Formula, Case, Method, Remark, Electron affinity [eV]
GeTe, sheet, HSE06@PBE, -, 3.2
HfNI, atomically thin sheet, SCAN, -, 4.1
GaSbSeTe2, atomically thin sheet, HSE03, doubtful, 4.5
ZrPtSe2Te2, "atomically thin sheet, +1.5% equibiaxial in-plane strain", r²SCAN, doubtful, 4.6
TiSnS4, "sheet, +2.4% biaxial strain in its plane", PBEsol, -, 6.4
SnSe2, "atomically thin sheet, +6% equibiaxial in-plane strain", optB88-vdW, -, 5.8
NaSbSeTe, "atomically thin sheet, uniaxial ε = +2.4% along the shortest lattice translation", rev-vdW-DF2, -, 4.6
PtTe2, "atomically thin sheet, +1% equibiaxial in-plane strain", PBEsol, -, 4.1